DFT results

With evGW@r²SCAN, we obtain for ordered WSe0.25Te1.75 (Cm) a theoretical minimum direct energy gap of 1.463 eV. Calculations on NaLuAs2O7 (C2) with WC yield an electron effective mass of 0.46 m_0. Calculations on NaAgPbSnCl6 (R3) with LDA yield an electron effective mass of 1.01 m_0. With HSE06, we obtain for Nb3W (Pm-3n) a density of states within about 0.4 eV of the Fermi energy of 0.952 states/eV per atom, a highest Γ-point phonon frequency of the simulation cell of 243.6 cm^-1 and an enthalpy of mixing ΔH_mix with respect to pure Pm-3n tungsten and Pm-3n niobium of -17.99 meV atom⁻¹. With PET-OMat-S (machine-learned potential), we obtain for NbVFe (Imma) (+1.2% biaxial strain in the (010) plane) a strain-induced change in total energy of 3.087 meV atom⁻¹ and an average of the two in-plane principal stresses (tension taken as positive) of 2.832 GPa. Calculations on InGa3P3As (R3m) with optB86b-vdW (remark: doubtful: it includes the strain energy of another functional's geometry) yield a formation energy per atom of -0.30 eV/atom. With HSE06, we obtain for LaTiNi2Ge2 (P-3m1) a theoretical band gap Eg of 0.00 eV. With SevenNet-0 (machine-learned potential), we obtain for CaLa2Cd3 (P4/mmm) a single-crystal elastic constant C44 of 15.22 GPa, a Poisson's ratio (Hill) of 0.378, an aggregate compressional wave velocity VP of 2.883 km s⁻¹, a polycrystalline shear wave velocity of 1.276 km s⁻¹ and a Debye temperature (elastic) of 137.9 K. With MACE-MPA-0 (machine-learned potential), we obtain for YCo2Ge2 (I4/mmm) (+3% biaxial strain in the (001) plane) (remark: without LO-TO splitting) a highest optical phonon frequency at Γ of 264 cm^-1. Calculations on Ga6PAs5 (P3m1) with r²SCAN yield a wavenumber of the lowest-lying optical phonon at the Brillouin zone centre (negative if imaginary) of 41.05 cm^-1, a mean phonon thermal conductivity κph at a temperature of 300 K of 31.64 W/m-K, a 300 K lattice thermal conductivity (LTC) transverse to the c axis of 35.86 W/m-K and an isotropic average of the lattice thermal conductivity tensor at room temperature in the absence of isotopic disorder of 32.29 W/m-K. With HSE06, we obtain for Cs3Rb3Zn2HgTe3 (Imm2) (remark: doubtful: it includes the strain energy of another functional's geometry) a formation energy referenced to the F-43m phases of CsRbHgTe and CsRbZnTe of 0.016 meV atom⁻¹. Calculations on Hg4Se2STe (Pm) with LDA yield a cell volume per atom of 28.6 Å3/atom. Calculations on Hf2Nb5VS12 (P1) with LAK (remark: doubtful: it includes the strain energy of another functional's geometry) yield a formation energy per atom of -1.29 eV/atom. Calculations on LiHgBr3 (C2/m) (+0.5% biaxial strain in the (001) plane) with rVV10 yield a theoretical band gap Eg of 1.47 eV. With PBEsol, we obtain for BaMgIn2 (Fm-3m) a Hill shear modulus of 6.26 GPa, a Hill-averaged Young's modulus of 17.72 GPa, a single-crystal elastic constant C11 of 53.97 GPa, a single-crystal elastic constant C12 of 25.90 GPa, a single-crystal elastic constant C44 of 3.39 GPa and a Poisson's ratio (Hill) of 0.416. With PBEsol, we obtain for Sc6Ir3RuTl2 (I4mm) a cell volume per atom of 18.3 Å3/atom. With PBEsol, we obtain for Ba3SrTa2Se9 (P-3m1) a wavenumber of the lowest-lying optical phonon at the Brillouin zone centre (negative if imaginary) of -91.88 cm^-1. Calculations on AlB2N3 (Imm2) with PET-OMAD-S (machine-learned potential) yield a cell volume per atom of 7.3 Å3/atom. Calculations on SrPdP (P6_3/mmc) with optB88-vdW yield a cell volume per atom of 22.2 Å3/atom. Calculations on strontium tin oxide (R-3c) with HSE06 yield a formation energy per atom of -2.31 eV/atom. Calculations on Rb3TaSe2Po2 (Fmm2) with PET-MAD-S 1.6 (machine-learned potential) yield a cell volume per atom of 40.7 Å3/atom. With HSE06, we obtain for ordered InSb0.25As0.75 (Pm-3m) a density of states within about 0.4 eV of the Fermi energy of 0.463 states/eV per atom, a highest Γ-point phonon frequency of the simulation cell of 172.9 cm^-1 and a formation energy referenced to the Fm-3m phases of InAs and InSb of 36.02 meV atom⁻¹. With PBEsol, we obtain for ZrIn3 (I4/mmm) (+1.2% biaxial strain in the (001) plane) (remark: without LO-TO splitting) a highest optical phonon frequency at Γ of 175 cm^-1. With PBEsol+D3(BJ), we obtain for alpha-oxygen (C2/m) (at 1.5 GPa) (remark: without LO-TO splitting) a highest optical phonon frequency at Γ of 1607 cm^-1. Calculations on Na2InI3 (Immm) with OFR2 yield a cell volume per atom of 35.1 Å3/atom. Calculations on Mg3Cd3Pt4Au2 (I4/mmm) with MS0 yield a density of states within about 0.4 eV of the Fermi energy of 0.277 states/eV per atom. With PET-OMAD-S+D3(BJ) (machine-learned potential), we obtain for BiSbSTe2 (Cm) (+1% uniaxial strain along [010]) a strain-induced change in total energy of 0.387 meV atom⁻¹ and a uniaxial stress σ (positive in tension) of 0.427 GPa. With r²SCAN, we obtain for TiNiIrAl (F-43m) (at 8 GPa) a lattice parameter a of 5.930 Å, a density of 10.37 g/cm³, a ⟨dNN⟩ of 2.568 Å and an avg. NN distance at the Ir site (8 neighbors) of 2.568 Å. Calculations on Hf2PtNi (Amm2) with PBEsol yield a cell volume per atom of 17.2 Å3/atom. With PBEsol, we obtain for Y4PdZn2Al (R-3m) a density of states within about 0.2 eV of the Fermi energy of 0.626 states/eV per atom, a Hill shear modulus of 34.59 GPa, a Hill-averaged Young's modulus of 89.86 GPa, a single-crystal elastic constant C11 of 124.5 GPa, a single-crystal elastic constant C12 of 55.59 GPa and a single-crystal elastic constant C13 of 41.74 GPa. With r²SCAN, we obtain for CuGa3P2S2 (P-4m2) an electron effective mass of 0.17 m_0. Calculations on ordered TiCd0.75Hg0.25 (I4/mmm) with PBEsol yield a cell volume per atom of 17.9 Å3/atom.